First-principles data

We ran DFT-r2SCAN on the Cᵢ–V_Rh complex in orthorhombic Rh₂Si in Pnma (vacancy on the 4c Rh site whose nearest neighbor is Si at 2.47 Å) (remark: not checked against measurements) and found that its defect formation energy relative to the lowest-energy C site at the Rh-rich limit where a native defect becomes spontaneous is 2.99 eV, its defect formation energy relative to the lowest-energy C site at the Si-rich limit where a native defect becomes spontaneous is 0.00 eV and its formation energy relative to the most stable C site, at the midpoint of the chemical potential range is 0.89 eV.
When the Cᵢ–V_Al complex in tetragonal Al₃Ti in I4/mmm (vacancy on the 4d Al site, D022 structure) is calculated with DFT-PBEsol (remark: not checked against measurements), the defect formation energy relative to the lowest-energy C site at the Al-rich limit where a native defect becomes spontaneous is 2.46 eV, the defect formation energy relative to the lowest-energy C site at the Ti-rich limit where a native defect becomes spontaneous is 1.84 eV and the formation energy relative to the most stable C site, at the midpoint of the chemical potential range is 2.15 eV.
We ran DFT-PBEsol on the Cᵢ–V_Al complex in trigonal Cu₂Al₃ in P3̄m1 (vacancy on the 1a Al site) (remark: not checked against measurements; a lower pair with a displaced host atom isn't counted; only metastable, as the same atoms are lower as a pair) and found that its defect formation energy relative to the lowest-energy C site at the Cu-rich limit where a native defect becomes spontaneous is 1.88 eV, its defect formation energy relative to the lowest-energy C site at the Al-rich limit where a native defect becomes spontaneous is 2.53 eV and its formation energy relative to the most stable C site, at the midpoint of the chemical potential range is 2.20 eV.
We ran DFT-r2SCAN on C at a vacancy of Al near Al on Zr's site in hexagonal Zr₄Al₃ in P6/mmm (replacing one 2d Zr atom) (remark: not checked against measurements) and found that its defect formation energy relative to the lowest-energy C site at the Zr-rich limit where a native defect becomes spontaneous is 3.37 eV, its defect formation energy relative to the lowest-energy C site at the Al-rich limit where a native defect becomes spontaneous is 2.04 eV and its formation energy relative to the most stable C site, at the midpoint of the chemical potential range is 2.71 eV.
When interstitial C next to a vacancy of Cu in CuAl2 in I4/mcm is calculated with RPBE (remark: not checked against measurements), the defect formation energy relative to the lowest-energy C site at the Cu-rich limit where a native defect becomes spontaneous is 0.91 eV, the defect formation energy relative to the lowest-energy C site at the Al-rich limit where a native defect becomes spontaneous is 0.16 eV and the formation energy relative to the most stable C site, at the midpoint of the chemical potential range is 0.54 eV.
When interstitial C next to a vacancy of Al in Al8Mo3 in C2/m (vacancy on the 4i Al site whose nearest neighbor is Al at 2.65 Å, cell with β = 101°) is calculated with DFT-r2SCAN (remark: not checked against measurements), the defect formation energy relative to the lowest-energy C site at the Al-rich limit where a native defect becomes spontaneous is 2.29 eV, the defect formation energy relative to the lowest-energy C site at the Mo-rich limit where a native defect becomes spontaneous is 1.25 eV and the formation energy relative to the most stable C site, at the midpoint of the chemical potential range is 1.77 eV.
When C_Si in orthorhombic TiSi₂ in Cmcm (the 4c Si site whose nearest neighbor is Si at 2.38 Å) is calculated with DFT-PBEsol (remark: not checked against measurements), the defect formation energy relative to the lowest-energy C site at the Si-rich limit where a native defect becomes spontaneous is 0.77 eV.
When the Cᵢ–V_Ru complex in orthorhombic Ru₂Si in Pnma (vacancy on the 4c Ru site whose nearest neighbor is Si at 2.45 Å) is calculated with DFT-r2SCAN (remark: not checked against measurements), the defect formation energy relative to the lowest-energy C site at the Ru-rich limit where a native defect becomes spontaneous is 1.36 eV, the defect formation energy relative to the lowest-energy C site at the Si-rich limit where a native defect becomes spontaneous is 0.67 eV and the formation energy relative to the most stable C site, at the midpoint of the chemical potential range is 1.01 eV.